Simulation summary

Calculations on AlGaPAs (Pmm2) (superlattice period 3 + 3) with GLLB-SC yield an electron band mass of 0.32 m0.

With GGA-PBEsol, we obtain for FeSeS (P2/m) (superlattice period 1 + 1) (remark: doubtful) an electron band mass of 1.81 m0.

With MS2, we obtain for Al₃Ga₃P₄As₂ (Cm) (superlattice period 1 + 1) an electron band mass of 0.29 m0.

Calculations on ordered AlP₀.₅As₀.₅ (P4̄m2) with GGA-PBEsol yield an electron band mass of 0.29 m0.

With LAK, we obtain for GaAlSbAs (Pm) (1 + 1 superlattice) an electron band mass of 0.08 m0.

With LDA, we obtain for SnGeSSe (Pm) an electron band mass of 0.30 m0.

With GGA-PBEsol, we obtain for Mg₆SSe₅ (Cm) an electron band mass of 0.20 m0.

Calculations on 2H-AlP with GGA-PBEsol yield an electron band mass of 0.32 m0.

Calculations on SbAsS₂I₂ (Pmc2₁) (superlattice period 2 + 2) with GLLB-SC yield an electron band mass of 0.35 m0.

With LDA, we obtain for Ge4S2TeSe (Pm) (3 + 3 superlattice) an electron band mass of 0.16 m0.

With LDA, we obtain for WMoS2Te2 (P3m1) an electron band mass of 0.48 m0.

Calculations on CdZnSeS (P3m1) with GGA-PBE yield an electron band mass of 0.11 m0.

With r²SCAN, we obtain for NaSbSe₂ (Pmmn) (remark: doubtful: the gap is so narrow that the bands may be inverted) an electron band mass of 0.06 m0.

Calculations on CaSrSi (Pnma) with GGA-PBE (remark: doubtful) yield an electron band mass of 0.35 m0.

With RPBE, we obtain for CsSnICl2 (P4/mmm) an electron band mass of 0.10 m0.

Calculations on ScInB₂N₄ (P3m1) (superlattice period 1 + 1) with GGA-PBE yield an electron band mass of 0.39 m0.